- a-In-Zn-O (cation ratio In:Zn = 1:2), Zn atom (bonded to 4 O; 3.73 Å from the defect) at interstitial H (charge -1; as H on metal; nearest metals Zn at 1.7 Å, Zn at 1.7 Å, Zn at 2.6 Å, Zn at 2.7 Å and Zn at 2.9 Å): LAK on r²SCAN geometries (remark: such values missed their lab check; a learned potential made the glass; usually not the lowest form at this charge; includes a lasting rearrangement of the glass) quadrupole coupling C_Q of ⁶⁷Zn -13.6 MHz
- aqueous species Ti(C4H3O5)(OH)3²⁻, octahedral, singlet, ligand bound by 1 alcohol O and 2 carboxyl O; ligand, in any protonation state: L-malate: ωB97M-V/SMD//B3LYP-D4 with 12 explicit outer waters total intrinsic atomic orbital charge on the outer waters -0.52 e
- the gas-phase ion-pair formation e⁻ + Mo(NMe2) → Mo⁻ + NMe2⁺ (rearranged) + e⁻: CCSD(T)//ωB97X-D3(BJ) (remark: not checked against measurements) thermochemical threshold energy at 0 K 7.27 eV
- adsorbate-free β-Si3N4(0001), etch step SF4(g) → 3 F (each on 1 Si) + SF (on 1 N), with the surface's Si-N parted, and Si-N and Si-N formed (SF4 breaking its S-F bond), supercell cross-section 1.50 nm²: HSE06-D3(BJ)//r²SCAN+rVV10 (remark: not checked against measurements; the surface is metastable, as it has a lower form) reaction energy (from the separated reactants to the product) -8.25 eV
- NiSi2 in Fm-3m, randomly placed Pt atoms on Ni sites, 2.9 per 100 lattice sites, or 9% of the Ni sites, atoms at rest, averaged over directions: PBEsol + Kubo-Greenwood (remark: the extrapolation to zero broadening is over 20% unsure) residual resistivity 12.7 μΩ cm, residual resistivity per defect concentration 4.4 μΩ cm per % of sites
- a-In–Ga–Zn–O with cation ratio In:Ga:Zn = 4:2:3, O atom (bonded to 3 In and 1 Zn; 2.51 Å from the defect) at an O vacancy holding two H (charge 0; as two H on metals; the missing O was bonded to 1 In, 1 Ga and 2 Zn; nearest metals Ga at 1.6 Å, Zn at 1.9 Å, In at 2.5 Å, Zn at 2.7 Å and Zn at 3.4 Å): r2SCAN (remark: such values missed their lab check; a learned potential made the glass) quadrupole coupling C_Q of ¹⁷O 3.88 MHz, field-gradient asymmetry η 0.64
- amorphous HfO2 on amorphous InGaZnO4, In atom (bonded to 5 O at 2.06 to 2.44 Å and 1 F at 2.11 Å; bonded to the added F; 1.6 Å into the amorphous InGaZnO4 from the interface) at an O vacancy with added F (charge +1; 0.9 Å into the amorphous InGaZnO4 from the interface) in a stack: PBEsol ΔSCF on HSE06 geometries (remark: atoms' shifts narrowly missed their lab check; one small model of the interface; includes a wider rearrangement of the stack) core-level In 3d binding-energy shift (relative to the mean line inside the amorphous InGaZnO4 without the defect) -0.02 eV, initial-state part of the In 3d shift (relative to the mean line inside the amorphous InGaZnO4 without the defect) -0.15 eV, final-state (screening) part of the In 3d shift (relative to the mean line inside the amorphous InGaZnO4 without the defect) 0.13 eV
- quartz (silicon dioxide) in P3_221, nearest-neighbor Sn_Si–F_O pair, total spin moment of 0 μB in the +1 charge state and 1 μB in the 0 charge state, with a metastable structure in the +1 charge state: HSE06 (remark: it has rearranged away from the named sites; such barriers missed their lab check, and real ones can be far lower) classical capture barrier from the configuration-coordinate curves (electron capture at charge +1) 1.59 eV, Marcus capture barrier (electron capture at charge +1) 0.57 eV, classical capture barrier from the configuration-coordinate curves (hole capture at charge 0) 1.15 eV, Marcus capture barrier (hole capture at charge 0) 0.45 eV
- amorphous Zn2SiO4, reaction Zn-O + H2 → Zn-H + H-O of one molecule with one Zn-O bond, at one 1.87 Å bond picked as typical, with the attacked Zn bonded to 4 O, and the leaving O to 1 Si and 2 Zn at angles of 111° and 127° to the bond: transition-state theory on r²SCAN+rVV10 (remark: not checked against measurements; a learned potential made the glass; may be several orders of magnitude too high; the search is unsure in glasses with a metal; reducing the cations instead may be far more favourable; no tunnelling or back reaction) log10 of the rate constant in s⁻¹ (once the molecule is beside the bond, 25 °C) -15.7, log10 of the rate per bond in s⁻¹ (in equilibrium with the gas at 1 bar, 25 °C) -21.0
- zb-AlN:Sr,Sn with Sr on 8.33% and Sn on 8.33% of cation sites, zero pressure, one Al40Sr4Sn4N48 SQS: PBEsol (remark: not checked against measurements) energy relative to the wurtzite phase 28.8 meV per formula unit
- hafnon (hafnium orthosilicate), nearest-neighbor Ti_Hf–P_Si pair, charge -2, spin 1/2, about C1 symmetry, nucleus: O with 1 P at 1.57 Å, 1 Hf at 2.10 Å and 1 Ti at 2.55 Å, 2.55 Å from the atom with the most spin: HSE06 isotropic ¹⁷O hyperfine coupling a -5.77 MHz, axial ¹⁷O hyperfine coupling b (A∥ = a + 2b) -0.76 MHz, quadrupole coupling eQVzz/h of ¹⁷O -5.49 MHz, field-gradient asymmetry η 0.41, net spin on the atom (in its Voronoi cell) 0.005 electrons, net s spin on the atom (in its PAW sphere) 0.001 electrons
- CHCHCCHCHCHCCH* dissociation to CHCHCCHCHCHCC* + H* at the (100) surface of rhodium: rev-vdW-DF2 (remark: not checked against measurements) reaction energy (each species adsorbed separately) 0.21 eV
- hafnium dioxide in Pca2_1, nearest-neighbor Sr_Hf–Si_Hf pair, charge -2, C1 symmetry, local vibrational mode: the 3rd highest of 3, mainly a stretch of O-Si: r2SCAN (remark: its lab check passed, but had no case like this; may lie within the host's longitudinal optical band) isotope shift of the harmonic wavenumber (³⁰Si in place of ²⁸Si at the defect's Si) -6.1 cm-1
- MoOF4* dissociation to MoOF3* + F* on O/Mo(110) with 10.7 O atoms/nm², cell cross-section 1.12 nm^2: RPBE//rev-vdW-DF2 (remark: the layer rearranges into a higher form than its reference, and a lower one may exist; the layer has a lower arrangement that the search missed) reverse activation barrier from the separately adsorbed products 0.79 eV
- zb-AlN:Be,Hf with Be on 8.33% and Hf on 8.33% of cation sites, zero pressure, one Al40Be4Hf4N48 SQS: r²SCAN+rVV10 volume per cation site 21.10 Å³
- 4H-SiC in P63mc, N on C's site next to a vacancy of C, on the hexagonal site of C and the quasi-cubic site of C, net spin 0 μB at charge +1 and 1 μB at charge 0, in a metastable form at charge 0: r2SCAN (remark: such values missed their lab check) relaxation energy (charge +1, from the geometry of charge 0) 0.66 eV, Huang Rhys factor (charge +1, from the geometry of charge 0) 19, effective phonon energy (charge +1, along the +1/0 configuration coordinate) 32 meV, relaxation energy (charge 0, from the geometry of charge +1) 0.55 eV, Huang Rhys factor (charge 0, from the geometry of charge +1) 16, effective phonon energy (charge 0, along the +1/0 configuration coordinate) 30 meV
- a free-standing (0001) film of 6 cation layers cut from wurtzite (P63mc) GaN, 2×2 cell, with 4 × (NH2⁻ added on the positive face and H⁺ added on the negative face) per 35 Å² cell: LDA on r²SCAN+rVV10 geometries (remark: not checked against measurements; unsure, as the film's gap is nearly or fully closed in r2SCAN+rVV10; includes the effect of the field from its faces' net charge) excess energy per surface area (mean of both faces, relative to the crystal and free NH3 at 0 K) 0.319 J/m², energy relative to the bulk wurtzite (P63mc) phase and free NH3 at 0 K 58.3 meV per cation, energy change from the bare film (per pair of charges put on the faces, taking up NH3, negative if favorable) -3.183 eV
- hydroxylated α-Al2O3 (0001) with a bridging OH density of 15.3 nm⁻², reaction O-H* + O-Al(OMe)2* → (O)2Al(OMe)* + MeOH (later ligand exchange; following O-H* + Al(OMe)3 → O-Al(OMe)2* + MeOH; the grafted Al is bonded to one O and two OH of the surface), slab area 1.37 nm² per cell: r²SCAN+rVV10 (remark: charges from the smooth valence density) Bader charge of the reacting H atom at the transition state 0.63 e, Bader charge of the reacting Al atom at the transition state 2.50 e
- titanium trialuminide in I4/mmm, Cl randomly substituted for Al, D0₂₂ structure, 6.2 defects per 100 lattice sites, i.e. 8% of the Al sublattice: PBEsol density 3.44 g/cm³, volume change from the perfect crystal with as many sites (uncertain by 0.5 points or more) 1.6 %
- charge-compensated Ba-doped tetragonal Hf0.5Zr0.5O2 (P42/nmc) with Ba on 3.12% of cation sites and vacancies on 1.56% of O sites, epitaxially strained to the (111) plane of the polar phase at -2% biaxial strain, in its own lowest-energy orientation, single Zr16Hf15BaO63 SQS: r²SCAN+rVV10 (remark: this method missed its lab check; the tetragonal cell is distorted, and is tetragonal only on average) energy relative to the polar Pca21 film 17.4 meV per formula unit
- diamond cubic silicon, N_i defect, net charge -1 per defect, number density 1 x 10^20/cm^3, scattering by free charge carriers excluded: r²SCAN + T-matrix and Boltzmann transport (remark: this method missed its lab check on dopants that give free carriers; rough, as an atom is too loosely held to be harmonic; its structure depends on the supercell's size) mean phonon-defect scattering rate (1 THz) 0.11 ns⁻¹, mean phonon-defect scattering rate (1.5 THz) 0.72 ns⁻¹, mean phonon-defect scattering rate (2 THz) 1.2 ns⁻¹, mean phonon-defect scattering rate (3 THz) 41 ns⁻¹, mean phonon-defect scattering rate (4 THz) 92 ns⁻¹, mean phonon-defect scattering rate (6 THz) 71 ns⁻¹
- interstitial H near the interface of ZrO2/SiO2 on Si(001), 1.3 Å into the amorphous SiO2 from interface 1, the upper (001) face of Si against SiO2, bonded to 1 O at charge +1, bonded to 1 Si at charge -1, Fermi level at the VBM of Si, against H2 molecules: r2SCAN (remark: one site in one model; not checked against measurements) formation energy (charge +1) 0.87 eV
- hexagonal La2O3 in P-3m1, Al on La's site next to a vacancy of O, charge +1, spin 1/2, on the O site with 6 La at a mean 2.73 Å, about Cs symmetry, nucleus: La with 7 O at 2.38 to 2.70 Å, 6.15 Å from the atom with the most spin: DD-PBE0 on HSE06 geometries (remark: the isotropic part lacks core polarization) isotropic ¹³⁹La hyperfine coupling a 14.9 MHz, axial ¹³⁹La hyperfine coupling b (A∥ = a + 2b) 0.26 MHz
- reaction WBr5(g) + 5/2 chd(g) → W(s) + 5/2 C6H6(g) + 5 HBr(g), chd: 1,3-cyclohexadiene: ωB97M-V with measured sublimation enthalpies (remark: this method missed its lab check) reaction enthalpy at 298 K -0.80 eV
- β-gallia in C2/m, nearest-neighbor V_O–V_O pair, charge +1, spin 1/2, on the O site with 3 Ga at a mean 1.91 Å and the O site with 3 Ga at a mean 1.87 Å, about C1 symmetry, nucleus: Ga with 5 O at 1.90 to 2.03 Å, 3.42 Å from the atom with the most spin: DD-PBE0 on HSE06 geometries (remark: this charge is never the stable one; the isotropic part lacks core polarization) isotropic ⁶⁹Ga hyperfine coupling a 44.6 MHz, axial ⁶⁹Ga hyperfine coupling b (A∥ = a + 2b) 4.81 MHz
- tantalum aluminum carbide (Ta2AlC) in P6_3/mmc, vacancy-assisted Be migration, occupying the Al lattice site, associated with a missing Al atom: r2SCAN magnetic moment of Be (in the lowest state) 0 μB, relaxation volume (in the lowest state) -4.2 Å³, shortest Be-Ta distance (in the lowest state) 2.81 Å, shortest Be-Al distance (in the lowest state) 3.04 Å
- ordered Hf0.5Zr0.5O2 in Pc, nearest-neighbor Sr_Hf–Mg_Hf pair, polar orthorhombic phase, Hf and Zr in alternate (001) planes, charge 0, atom: Mg with 7 O at 1.99 to 2.49 Å, part of the defect: r²SCAN ΔSCF (remark: such values missed their lab check, which had only other elements; the frozen core may make Mg's shifts 10 to 20% too large) core-level Mg 2p binding-energy shift (relative to Mg on Hf's site at charge -2) 0.19 eV, initial-state part of the Mg 2p shift (relative to Mg on Hf's site at charge -2) 0.24 eV, final-state (screening) part of the Mg 2p shift (relative to Mg on Hf's site at charge -2) -0.05 eV
- cubic yttrium(III) oxide, nearest-neighbor Hf_Y–Ge_Y pair, minimum-energy configuration at every charge state: HSE06 (remark: not checked against measurements) relaxation volume (charge -2, Fermi level at the valence band top) 5.1 Å³, relaxation volume (charge -2, Fermi level at the conduction band bottom) -4.1 Å³, slope of the formation energy with tensile biaxial strain in the (001) plane (charge -2, Fermi level at the valence band top, minimum over orientations) -113 meV/%, slope of the formation energy with tensile biaxial strain in the (001) plane (charge -2, Fermi level at the valence band top, maximum over orientations) -4 meV/%, slope of the formation energy with tensile strain under uniaxial stress along [110] (charge -2, Fermi level at the valence band top, minimum over orientations) -56 meV/%, slope of the formation energy with tensile strain under uniaxial stress along [110] (charge -2, Fermi level at the valence band top, maximum over orientations) 48 meV/%
- niobium arsenide in I4_1md, free-standing (100) nanofilm (thickness 0.69 nm), slab of 4 atomic layers, ordered N adlayer (2.4 atoms/nm²) on the top surface, 300 K, transport along [001]: RPBE on rescaled r²SCAN geometries (remark: not checked against measurements; functionals differ widely on its moments) ballistic conductance per width 0.810 G₀/nm, ballistic conductance per cross-sectional area 0.0898 ×10¹⁵ S/m², ratio to the bulk's ballistic conductance per area 4.05, ratio to the bulk's conductivity (at the same constant relaxation time) 1.16, share of the ballistic conductance in the majority spin channel 56 %, ratio to the clean film's ballistic conductance (along the same crystal direction) 0.377
- amorphous InGaZnO4 surface with OH at an areal density of 6.9 nm⁻², surface O atom (bonded to H and In, and to Ga of the adsorbate; donating an H bond to O; 0.3 Å above the adsorbate-free surface's top heavy atom) beside the adsorbed product of the step O-GaEt2* + H2O → O-GaEt(OH)* + C2H6 (earlier: GaEt3 binds at O-H and loses Et as C2H6), surface coverage 0.86 nm⁻²: HSE06 ΔSCF on r²SCAN+rVV10 geometries (remark: its lab check passed, but had no case like this; one small patch, and a learned potential made the glass; the surface is metastable, as it has a lower form; the product may have lower forms) core-level O 1s binding energy (from the vacuum level of the adsorbate-free surface, calibrated to one measured line) 536.15 eV, core-level O 1s binding-energy shift (relative to the substrate's own line) 1.62 eV
- reactant complex of the gas-phase abstraction Rh(cod)Cp + Br → Rh(cyclo[CH2CH2CHCHCH2CHCHCH])Cp + HBr, doublet; cod: 1,5-cyclooctadiene: PW6B95-D3(BJ)//ωB97X-D3(BJ) (remark: not checked against measurements) enthalpy at 298 K relative to the separated reactants -113.1 kJ/mol
- splitting of chemisorbed CH3I into adsorbed CH3 and an iodine adatom on Si-terminated Mo5Si3(110): rev-vdW-DF2 C-I distance in the transition state (breaking bond) 2.95 Å, magnitude of the transition state's imaginary frequency (rigid slab) 283 cm-1, net Bader charge on the adsorbate in the transition state -0.27 e, zero-point correction to the forward barrier -0.08 eV